Simulation summary

We ran r²SCAN on Pt2Cu3Au3 (P2/c) (2 + 2 superlattice) and found that its ρ is 16.36 g/cm3, its average nearest-neighbor distance ⟨dNN⟩ is 2.639 Å, its lattice parameter a is 9.233 Å, its b is 5.543 Å, its unit-cell edge length c is 4.740 Å and its conventional unit cell angle β is 101.4 °.
When orthorhombic Al2NbVO8 (Pmma, #51) ((2,2) superlattice) is calculated with PBEsol, the hole effective mass (harmonic mean over directions) is 1.579 m0.
When orthorhombic MgHfZrIn (Pmmm, #47) ((2,2) superlattice) is calculated with HSE06, the electronic density of states near the Fermi level (within about 0.4 eV) is 0.651 states/eV per atom.
We ran rigid-ion Morse (force field) on cubic Ca2SiGeO6 (Fm-3m, #225) ((1,1) superlattice) and found that its bulk elastic modulus is 224 GPa.
When tetragonal Ir2Ni3 (I4/mmm, #139) is calculated with r²SCAN, the electronic density of states near the Fermi level (within about 0.4 eV) is 1.413 states/eV per atom.
We ran MACE-MPA-0 (machine-learned potential) on monoclinic La2FeIrPd2Sb4 (P21/m, #11) ((2,2) superlattice) and found that its isotropic shear modulus μ (Hill approximation) is 20.38 GPa, its Hill-averaged Young's modulus is 57.16 GPa, its ν (Hill average) is 0.403, its longitudinal sound velocity vl (polycrystalline) is 3.681 km s⁻¹, its polycrystalline shear wave velocity is 1.487 km s⁻¹ and its elastic-constant Debye temperature TD is 178.7 K.
We ran rMS-RPBEl on orthorhombic Ag5Pd5Sn2 (Pmma, #51) ((2,2) superlattice) and found that its power reflection coefficient at 589 nm is 61.42 %, its refractive index n (λ = 589 nm) is 2.055, its k at 589 nm is 3.460, its refractive index n (λ = 193 nm) is 1.245 and its k at 193 nm is 1.598.
We ran r²SCAN on monoclinic TiNbPt2Si2 (P21/c, #14) ((2,2) superlattice) and found that its Ti–neighbour distance averaged over the 15 closest atoms is 2.956 Å and its Nb–neighbour distance averaged over the 15 closest atoms is 2.970 Å.